MnCu4ZnGaSn in No. 123 | PBEsol | density: 8.611 g/cm³ | mean distance to the nearest neighbour: 2.571 Å | lattice constant a: 4.284 Å | lattice constant c: 5.915 Å | mean distance from the Sn site to its 12 nearest neighbours: 2.779 Å
Cs2FeH4 in I4/mmm | PBEsol | density: 3.343 g/cm³ | mean distance to the nearest neighbour: 2.034 Å | lattice constant a: 6.334 Å | lattice constant c: 8.064 Å | mean distance from the Fe site to its 4 nearest neighbours: 1.617 Å
PdAu2F5 in C2/m | PBEsol | density: 7.686 g/cm³ | mean distance to the nearest neighbour: 2.039 Å | lattice constant a: 6.592 Å | lattice constant b: 10.61 Å | lattice constant c: 4.162 Å | β of the conventional cell: 117.9 °
K3Ba6SbP2O3 in C2/m | HSE06 | density: 4.478 g/cm³ | mean distance to the nearest neighbour: 2.785 Å | lattice constant a: 12.81 Å | lattice constant b: 7.497 Å | lattice constant c: 9.060 Å | β of the conventional cell: 92.07 °
SrPb3 in No. 221 | r2SCAN | density: 9.382 g/cm³ | mean distance to the nearest neighbour: 3.540 Å | lattice constant a: 5.007 Å | mean distance from the Sr site to its 12 nearest neighbours: 3.540 Å
Ir2Ga2Ge in No. 164 | r2SCAN | density: 12.43 g/cm³ | mean distance to the nearest neighbour: 2.530 Å | lattice constant a: 4.047 Å | lattice constant c: 5.616 Å | mean distance from the Ir site to its 11 nearest neighbours: 2.734 Å
Sr2MgAl3 in No. 8 | r2SCAN | density: 2.888 g/cm³ | mean distance to the nearest neighbour: 2.966 Å | lattice constant a: 11.50 Å | lattice constant b: 4.833 Å | lattice constant c: 8.002 Å | β of the conventional cell: 133.5 °
K2NaUI6 in No. 225 | PBEsol | density: 4.036 g/cm³ | mean distance to the nearest neighbour: 3.297 Å | lattice constant a: 12.19 Å | mean distance from the I site to its 2 nearest neighbours: 3.047 Å